Computed values

When SrCaFeF6 in Imm2 is calculated with r²SCAN, the mass density is 4.11 g cm⁻³, the energy above the convex hull of competing phases is 82 meV/atom and the cohesive energy is 5.07 eV atom⁻¹.
We ran HSE on BaK2O2 in P42/nmc and found that its computed minimum direct band gap is 3.14 eV, its mass density is 3.43 g cm⁻³ and its energy above the convex hull of competing phases is 74 meV/atom.
When Y2PtAs2 in P63/mmc is calculated with r²SCAN, the magnetic moment per atom is 0.00 Bohr magnetons per atom.
We ran r2SCAN+rVV10 on CsH2K in I41/amd and found that its average volume per atom is 27.0 Å^3/atom.